We ran r2SCAN+rVV10 on Ga₂O₂(SeO₃) (No. 14) and found that its magnetic moment per atom is 0.00 μ_B/atom.